hydroxylated monoclinic HfO2(-111), with 2.3 terminal OH and 2.3 bridging OH per nm², C atom (in C7H11NZr; bonded to 3 H and N; one of 2 alike) of the adsorbed product of the step O-H* + O-Zr(C5H5)(NMe2)2* → (O)2Zr(C5H5)(NMe2)* + HNMe2 (earlier: ZrCp(NMe2)3 binds at O-H and loses NMe2 as HNMe2), coverage 0.76 per nm² / PBEsol ΔSCF on r²SCAN+rVV10 geometries (remark: its lab check passed, but had no case like this; the product may have lower forms) / C 1s binding energy (referenced to the vacuum level of the adsorbate-free surface, calibrated to one measured line): 290.29 eV
bulk diffusion of Re in fcc Rh / RPBE (remark: the same calculation in r2SCAN missed its lab check; not relaxed in its magnetic state) / energy barrier for migration of the pair formed by Re on a Rh site and a Rh vacancy: 2.55 eV
gas-phase ligand exchange Rh(CH2CHCH2)3 + Al(N(CH3)2)3 → Rh(CH2CHCH2)2(N(CH3)2) + Al(CH2CHCH2)(N(CH3)2)2 / ωB97X-D3(BJ) / Δ_rS(298 K, 1 bar): 37.7 J/(mol K) / ΣZPE(products) − ΣZPE(reactants): -5.3 kJ mol⁻¹
Ta4N3 [I4/mmm], Ge migration by the interstitial mechanism, vacancy-ordered rock-salt structure / r2SCAN meta-GGA / net Bader charge of the Ge atom in the transition state: -1.47 e / magnetic moment of Ge at the transition state: 0 μ_B / relaxation volume at the saddle point: 25.0 Å3 / shortest Ge-Ta interatomic distance at the saddle point: 2.38 angstrom / shortest Ge-N interatomic distance at the saddle point: 2.88 angstrom
amorphous InGaZnO4 (cooled at 3 K/ps), Ga atom (bonded to 4 O; 3.65 Å from the defect) at an O vacancy (charge +2; the missing O was bonded to 2 In and 1 Ga; nearest metals Ga at 2.3 Å, In at 2.5 Å, Zn at 2.6 Å, In at 2.9 Å and Zn at 3.2 Å) / r2SCAN meta-GGA (remark: not checked against measurements; a learned potential made the glass; includes a lasting rearrangement of the glass; without the cell's charged background, about 0.2 eV higher per unit of positive charge; with the core hole its sign may differ) / initial-state Ga 1s core-level binding energy shift relative to the Ga average in the defect-free film: 0.29 eV / change in the atom's initial-state Ga 1s binding energy on introducing the defect: 0.14 eV
protonolysis reaction MoCl2F3(g) + HF(g) → MoClF4(g) + HCl(g) / transition-state theory with Eckart tunneling on CCSD(T)//ωB97X-D3(BJ) (remark: the same calculation in ωB97M-V missed its lab check on rates; its basis overbinds saddles with such heavy atoms, so the barrier is probably too low) / common logarithm of the high-pressure limiting rate coefficient in cm³ molecule⁻¹ s⁻¹ at 100 °C: -14.2 / common logarithm of the high-pressure limiting rate coefficient in cm³ molecule⁻¹ s⁻¹ at 200 °C: -14.1 / common logarithm of the high-pressure limiting rate coefficient in cm³ molecule⁻¹ s⁻¹ at 300 °C: -14.0 / common logarithm of the high-pressure limiting rate coefficient in cm³ molecule⁻¹ s⁻¹ at 400 °C: -13.9
2H-WSe2 [P6_3/mmc], Cl_Se-H_i complex, 2H polytype, at the measured lattice, charge 0, Cs symmetry, local vibrational mode: the highest of 3, mainly a stretch of W-H / r2SCAN meta-GGA / kinetic energy distribution (KED) fraction for the H atom in the defect: 0.99 / polar angle θ of the displacement relative to c (defect H): 45 deg
monoclinic ZrO2, Ba_Zr defect, net spin 1 μB at charge -1 and 0 μB at charge -2 / DD-r²SCAN + one-dimensional multiphonon theory with HSE06 coupling (remark: one charge is never the lowest (negative U); the host also self-traps holes; from an extrapolated curve; near or past the s-wave limit, so it only shows fast capture; depends on where the coupling is taken; such values missed their lab check badly, and real capture can be far faster) / direct multiphonon-emission cross section for valence-band hole capture at 300 K, q = -2: 9.5e-15 cm²
hydroxylated α-cristobalite SiO2(101) (single silanols, 4.9 OH/nm²), band of the O-H stretch of OH bonded to Hf (the highest in wavenumber of 3 such; one mode per cell) at the reacting site after the step O-Hf(C5H5)(OH)2* + H2O → O-Hf(OH)3* + CpH (earlier: HfCp(NMe2)3 binds at O-H and loses NMe2 as HNMe2, then H2O replaces the grafted group's NMe2 with OH, releasing HNMe2 (twice)), 1.6 nm² cell / rev-vdW-DF2 (remark: not checked against measurements; the product may have lower forms) / surface-normal component of the infrared intensity per cell: 44 km/mol
cluster of 5 In atoms on the bare InP(110) surface, unreacted with the surface / DFT (PBEsol) (remark: the same calculation in r2SCAN+rVV10 missed its lab check; the flat form isn't level) / ΔE(upright or heaped − flat-lying): 0.54 eV
amorphous indium gallium zinc oxide with an atomic ratio of In:Ga:Zn = 2:1:3, H atom (neighbours Ga at 1.55 Å (which has 3 O), Zn at 1.89 Å (4 O); nearest O at 2.47 and 2.64 Å) at interstitial H (charge -1; as H on metal; nearest metals Ga at 1.6 Å, Zn at 1.9 Å, Zn at 3.1 Å, In at 3.2 Å and In at 3.3 Å) / r2SCAN meta-GGA (remark: such values missed their lab check, which had only other elements; a learned potential made the glass; usually not the lowest form at this charge; includes a lasting rearrangement of the glass) / C_Q (e²qQ/h) of ²H: 0.094 MHz / η_Q: 0.08
a-Ga-Zn-O (cation ratio Ga:Zn = 5:1), Ga atom (bonded to 4 O at 1.84 to 2.02 Å), defect-free, quenched sample 5 / HSE06 on r²SCAN geometries (remark: such values missed their lab check; a learned potential made the glass) / quadrupole interaction constant C_Q of the ⁷¹Ga nucleus: -31.4 MHz
initially adsorbate-free monoclinic WO3(001) after uptake of 0.9 HCl per nm², reaction HCl(g) → HCl(surface, split or whole), 1.08 nm² cell / RPBE//r²SCAN+rVV10 (remark: not checked against measurements) / average reaction energy from zero to this coverage: 0.26 eV
carbon-doped polar orthorhombic HfO2 (space group Pca2_1), C on 1.56% of anion sites, compensating V_O on 1.56% of O sites, stress-free, Hf32CO62 cell, single domain, axis 1 the long one and 3 along the polarization as counted from fluorite / DFT-LDA (remark: not checked against measurements) / stiffness matrix element C11: 411 GPa / stiffness matrix element C22: 428 GPa / stiffness matrix element C33: 422 GPa / stiffness matrix element C23: 148 GPa / stiffness matrix element C13: 136 GPa / stiffness matrix element C12: 168 GPa
capacitor at V = 0 (film: wurtzite Zn0.67Mg0.33O (0001), both electrodes: CoAl (001) with Al termination), 8 cation planes thick, ordered alloy with zigzag chains of the rarer cation, CsCl-type CoAl strained to fit the film, single domain / PBEsol on r²SCAN+rVV10 geometries (remark: the same calculation in r2SCAN+rVV10 missed its lab check; an interface reacted; sensitive to the k-mesh; carriers spilled into the film in r2SCAN+rVV10, so barriers and fields reflect a pinned band edge, not the interface; includes any change in the interface's bonding) / electron barrier change ΔΦ_n upon polarization switching (away from the electrode minus toward it): 0.22 eV
one Re atom on free-standing monolayer 1H-MoS2 with Re in place of one Mo / rev-vdW-DF2 on r²SCAN+rVV10 geometries (remark: the same calculation in r2SCAN+rVV10 missed its lab check; a lower state that displaces an atom of the sheet isn't counted) / E_sheet + E_free atom − E_sheet+atom at the most stable site: 4.13 eV / lowest-energy-site energy with respect to an adatom on the pristine monolayer: -2.27 eV
Pd substitutional for Cu at the θ-CuAl2 (211) twin boundary, one solute atom per 0.74 nm² / r2SCAN meta-GGA (remark: not checked against measurements) / Rice-Wang ΔW_sep per solute, no solute migration to a better surface site after cleavage (< 0 embrittling): 0.04 eV / areal change in separation energy caused by the solute, with no solute rearrangement to other sites on the fracture surface: 0.01 J/m^2 / energy to transfer the solute from a substitutional site in bulk CuAl2 to the free-surface site where cleavage leaves it: -0.13 eV
otherwise clean Ge(111)-2×2 with adatoms, reaction F* + H* → HF(g) (recombinative desorption) at an adatom and the nearest rest atom (Ge-F and Ge-H), 1.66 nm² cell / RPBE//r²SCAN+rVV10 (remark: r2SCAN+rVV10 missed its lab check on barriers) / energy barrier: 1.29 eV / E_a,rev (from adsorbed products): 0.67 eV
(110) face of bare tantalum, ordered monolayer of C6H6O (R-OH → RO* + ½ H2, R = phenyl) / rev-vdW-DF2 (remark: this kind of calculation missed its lab check; at one density or more, a ring has leant over, and binds through its carbons) / grafting density giving the lowest per-molecule energy (of 3.72, 4.35 and 5.21): 3.72 molecules/nm²
the reaction SiH3CH3* → CH3* + SiH3* on Si-terminated TaSi2(10-12) precovered with 6.5 I per nm², 1.53 nm² cell / r²SCAN+rVV10//rev-vdW-DF2 (remark: the same calculation in rev-vdW-DF2 missed its lab check on clean surfaces' barriers; the barrier may be far too high, as the path may not begin at the reactant's lowest pose; the surface itself rearranges; the search may have missed a lower arrangement of the layer; only an estimate, as no saddle converged; the clean surface's value is doubtful) / ΔE_a,app (covered − clean), with gas-phase reference states: 1.32 eV
(10-10)-oriented LaCl3 surface, reaction La(acnac)* + Cl* + Hacnac(g) → La(acnac)2* + HCl(g) (acnac = 4-iminopent-2-en-2-olate) at a top La atom (originally bonded to 8 Cl), 1.96 nm² cell / ωB97M-V//r²SCAN+rVV10 (remark: not checked against measurements) / reaction energy of the ligand's uptake: -0.09 eV
clean (0001) surface of ruthenium, band of the Al-C stretch of CH3 bonded to Al (one mode per cell) at the reacting site before the step AlMe2* → AlMe* + Me* (earlier: AlMe3 monomer dissociates at its bond to Me), 1.0 nm² cell / DFT (PBEsol) (remark: not checked against measurements; one Me had left the Al atom beforehand, which the equation doesn't show; other bonds also changed, which the equation doesn't show) / surface-normal component of the infrared intensity per cell: 30 km/mol
surface reaction Al(CH3)3Cl* + NiCl* ⟶ Al(CH3)2Cl* + Ni(CH3)Cl* on the Al-terminated Ni2Al3(10-11) slab / harmonic transition-state theory on rev-vdW-DF2 (remark: this method missed its lab check on barriers; the barrier may be far too high, as the path may not begin at the reactant's lowest pose; only an estimate, as no saddle converged) / log10 of the forward rate constant in s⁻¹ at 200 °C, per site at unit coverages: -3.9 / log10 of the forward rate constant in s⁻¹ at 300 °C, per site at unit coverages: -1.5 / log10 of the forward rate constant in s⁻¹ at 400 °C, per site at unit coverages: 0.2 / log10 of the site-normalized backward rate constant in s⁻¹ at unit coverages, 300 °C: -5.2
non-crystalline Al2O3 layer over a non-crystalline InGaZnO4 underlayer, In atom (bonded to 4 O at 2.07 to 2.31 Å and 1 S at 2.46 Å; bonded to the added S; 1.2 Å into the amorphous InGaZnO4 from the interface) at an O vacancy with added S (charge 0; 0.3 Å into the amorphous Al2O3 from the interface) in a stack / HSE06 ΔSCF (remark: atoms' shifts narrowly missed their lab check; one small model of the interface; includes a wider rearrangement of the stack) / In 3d core-level shift relative to the same atom in the defect-free structure: -0.16 eV
bare Mo(110), C atom (bonded to 3 H and N; one of 8 alike) of intact adsorbed Hf(NMe2)4, coverage 0.89 per nm² / r²SCAN ΔSCF on r²SCAN+rVV10 geometries (remark: not checked against measurements; the hole is probably overscreened in this small cell; a charge-transfer final state, so the main line may lie higher) / core-level C 1s binding-energy shift (relative to C bonded to 3 H and N in gaseous Hf(NMe2)4, a mean over 8 such atoms, after adding the adsorbate-free surface's work function): 0.31 eV / final-state (screening) part of the C 1s shift (relative to C bonded to 3 H and N in gaseous Hf(NMe2)4, a mean over 8 such atoms, after adding the adsorbate-free surface's work function): -1.52 eV
reaction cyclo[CH(SiH3)CHCHCHCH]* → (Cp)* + SiH3* on Si-terminated ZrSi2(021) (axes c < a < b) / rev-vdW-DF2 (remark: this method missed its lab check) / E_a from the adsorbed reactant: 0.88 eV / apparent activation barrier, referenced to the gas-phase reactant: -0.47 eV
amorphous indium gallium zinc oxide with an atomic ratio of In:Ga:Zn = 1:3:2, O atom (bonded to 1 Ga and 2 Zn; 2.34 Å from the defect) at interstitial H (charge -1; as H on metal; nearest metals Zn at 1.6 Å, Ga at 1.9 Å, Ga at 2.7 Å, Zn at 2.7 Å and Zn at 3.6 Å) / r2SCAN meta-GGA (remark: such values missed their lab check; a learned potential made the glass; usually not the lowest form at this charge) / ¹⁷O C_Q: 5.50 MHz / η_Q: 0.18
hydroxylated α-Al2O3(0001) surface with 15.3 bridging OH groups per nm², band of the O-H stretch of weakly hydrogen-bonded OH bonded to two Al (one mode per cell) at the reacting site after the step O-H* + SiPh(OMe)3 → O-SiPh(OMe)2* + MeOH, 1.4 nm² cell / DFT (PBEsol) (remark: not checked against measurements; the product may have lower forms; rough, from few k-points) / I_IR per cell (in-plane, x + y): 18 km/mol
wurtzite GaN, Fe_Ga-Mg_Ga complex, charge 0, Cs symmetry / HSE06 at r²SCAN's lattice / mean Mg–N distance (defect Mg to 3 N neighbours): 2.028 angstrom
clean (111) surface of copper, surface Cu atom (bonded to 9 Cu, and to Br of the adsorbate; 0.1 Å above the adsorbate-free surface's top heavy atom; one of 6 alike) beside reacted GaBr3 (split into BrGa (on Cu) and 2 × Br (on Cu)), coverage 1.14 per nm² / RPBE ΔSCF on r²SCAN+rVV10 geometries (remark: its lab check passed, but had no case like this; other products may be lower) / Cu 2p3/2 binding energy (referenced to the Fermi level, calibrated to one measured line): 932.60 eV / Cu 2p3/2 relative binding energy (substrate line set to zero): -0.21 eV
amorphous Y2O3, reaction Y-O + H2 → Y-H + H-O of one molecule with one Y-O bond, at one 2.32 Å bond picked for a low transition state, with the attacked Y bonded to 6 O, and the leaving O to 3 Y at angles of 96° and 131° to the bond, in the product / r²SCAN+rVV10 (remark: a learned potential made the glass; other bonds change too) / Bader charge on Y at the site of attack: 2.16 e / atoms-in-molecules (AIM) net charge of the leaving oxygen: -1.42 e / partial charge (Bader) on the attacking H of the molecule: -0.63 e / Bader charge on the transferred H atom: 0.55 e
β-Si3N4(10-10) with 4.5 NH2 and 4.5 NH per nm², etch step (*N)3SiF + HF(g) → (*N)2SiF2 + *NH (HF breaking the Si-N back bond), 1.32 nm² cell / rev-vdW-DF2//r²SCAN+rVV10 (remark: not checked against measurements) / adsorption energy of the pre-reaction complex (negative if exothermic): -0.92 eV / energy of reaction (infinitely separated reactants to product): -0.36 eV / reaction energy from separated reactants to product at the most favorable site found: -0.61 eV